DFT results

* CuP$_{2}$MoSe$_{6}$ in #12: optPBE-vdW (remark: doubtful: it includes the strain energy of another functional's geometry) formation energy -0.08 eV per atom
* V3WNi3Si5 in R3m: r2SCAN (remark: doubtful: it includes the strain energy of another functional's geometry) formation energy -0.12 eV per atom
* TiSnO$_{4}$ in #119: MS0 formation energy -2.52 eV per atom
* ordered CaIn$_{3}$Si$_{0.5}$Ge$_{0.5}$ in #38: LDA formation energy -0.17 eV per atom
* ordered ScP$_{0.5}$As$_{0.5}$ in #194: TM formation energy -1.45 eV per atom
* Sc$_{2}$NbSb in #123: PET-OMat-S (machine-learned potential) formation energy -0.33 eV per atom
* Cu$_{2}$RhAl$_{3}$ in #123: HSE06 (remark: doubtful: it includes the strain energy of another functional's geometry) formation energy -0.59 eV per atom
* SrPdBr$_{6}$ in #166: LDA (remark: doubtful: it includes the strain energy of another functional's geometry) formation energy -1.21 eV per atom
* Ti$_{6}$IrCo in #139: r2SCAN formation energy -0.39 eV per atom
* In$_{2}$GaP$_{3}$ in #115: r2SCAN formation energy -0.40 eV per atom
* NbS in #225: PET-MAD-S 1.6 (machine-learned potential) formation energy -0.61 eV per atom
* ordered Zr$_{0.5}$Ti$_{0.5}$NiAuAl in #156: PET-OMat-S (machine-learned potential) formation energy -0.56 eV per atom